atomic O adlayer on the Si-terminated NbSi2(10-12) surface, oxygen coverage 9.8 nm⁻²; r2SCAN+rVV10 on rescaled rev-vdW-DF2 geometries (remark: the same calculation in rev-vdW-DF2 missed its lab check on pure metals; the layer reconstructs the surface, and other reconstructions may be lower; metastable, as a structure with one of the layer's atoms under the surface lies lower); average O adsorption energy referenced to gaseous H2O less H2, negative if exothermic -1.49 eV